Compound	Symmetry	Theory	Result
tetragonal Mo1 Ru2 V5	I4/mmm	r²SCAN	⟨V_Bader⟩(V) 10.6 Å^3; ⟨V_Bader⟩(Mo) 17.0 Å^3; ⟨V_Bader⟩(Ru) 18.9 Å^3
orthorhombic ordered Sr₀.₅Ca₁.₅RuO₄	Iba2	r²SCAN	⟨V_Bader⟩(Sr) 15.7 Å^3; ⟨V_Bader⟩(Ca) 12.1 Å^3; ⟨V_Bader⟩(Ru) 10.3 Å^3; ⟨V_Bader⟩(O) 13.3 Å^3
tetragonal Al8 Au1 Y2	P4/mmm	r²SCAN	⟨V_Bader⟩(Y) 15.7 Å^3; ⟨V_Bader⟩(Au) 37.6 Å^3; ⟨V_Bader⟩(Al) 17.4 Å^3
C8H13N3O5	P21	r²SCAN+rVV10	⟨V_Bader⟩(C) 6.4 Å^3; ⟨V_Bader⟩(H) 5.3 Å^3; ⟨V_Bader⟩(O) 16.3 Å^3; ⟨V_Bader⟩(N) 11.8 Å^3
rhombohedral Au8 Ca3 Pd1	R3m	r²SCAN	⟨V_Bader⟩(Ca) 13.8 Å^3; ⟨V_Bader⟩(Pd) 22.3 Å^3; ⟨V_Bader⟩(Au) 22.5 Å^3
monoclinic ordered Na₀.₅Li₀.₅CoCl₃	C2/c	r²SCAN+U+rVV10	⟨V_Bader⟩(Na) 8.7 Å^3; ⟨V_Bader⟩(Li) 3.8 Å^3; ⟨V_Bader⟩(Co) 13.0 Å^3; ⟨V_Bader⟩(Cl) 31.1 Å^3
tetragonal Au1 Ca1 Ga5	P4/mmm	r²SCAN	⟨V_Bader⟩(Ca) 12.8 Å^3; ⟨V_Bader⟩(Au) 24.1 Å^3; ⟨V_Bader⟩(Ga) 19.8 Å^3
ZrNi4B	P6/mmm	r²SCAN	⟨V_Bader⟩(Zr) 13.4 Å^3; ⟨V_Bader⟩(Ni) 12.0 Å^3; ⟨V_Bader⟩(B) 7.5 Å^3
monoclinic C2 Nb4 Ni1 S4	P2/m	r²SCAN	⟨V_Bader⟩(Ni) 10.0 Å^3; ⟨V_Bader⟩(Nb) 11.7 Å^3; ⟨V_Bader⟩(C) 12.0 Å^3; ⟨V_Bader⟩(S) 20.3 Å^3
monoclinic Ce2 Mn1 Na3 Se6	C2/m	r²SCAN+rVV10	⟨V_Bader⟩(Na) 9.6 Å^3; ⟨V_Bader⟩(Ce) 19.9 Å^3; ⟨V_Bader⟩(Mn) 13.3 Å^3; ⟨V_Bader⟩(Se) 36.8 Å^3
orthorhombic Mg4 Ni1 Sb1	Immm	r²SCAN	⟨V_Bader⟩(Mg) 8.4 Å^3; ⟨V_Bader⟩(Ni) 36.2 Å^3; ⟨V_Bader⟩(Sb) 54.8 Å^3
monoclinic guanidinium tribromocadmate	C2/c	r²SCAN+rVV10	⟨V_Bader⟩(Cd) 18.9 Å^3; ⟨V_Bader⟩(C) 4.3 Å^3; ⟨V_Bader⟩(N) 17.0 Å^3; ⟨V_Bader⟩(H) 3.4 Å^3; ⟨V_Bader⟩(Br) 37.9 Å^3
triclinic Mg1 O16 Ti3 V5	P1	r²SCAN+U	⟨V_Bader⟩(Mg) 5.1 Å^3; ⟨V_Bader⟩(Ti) 6.9 Å^3; ⟨V_Bader⟩(V) 7.4 Å^3; ⟨V_Bader⟩(O) 13.2 Å^3
AgPdPtF6	P42nm	r²SCAN	⟨V_Bader⟩(Ag) 19.3 Å^3; ⟨V_Bader⟩(Pd) 18.8 Å^3; ⟨V_Bader⟩(Pt) 13.4 Å^3; ⟨V_Bader⟩(F) 13.8 Å^3
Y2CmN3	P-3m1	r²SCAN	⟨V_Bader⟩(Y) 13.1 Å^3; Bader basin volume averaged over Cm sites 17.4 Å^3; ⟨V_Bader⟩(N) 15.7 Å^3
triclinic C₁₀H₇N₃	P-1	r²SCAN+rVV10	⟨V_Bader⟩(C) 9.5 Å^3; ⟨V_Bader⟩(H) 6.2 Å^3; ⟨V_Bader⟩(N) 18.2 Å^3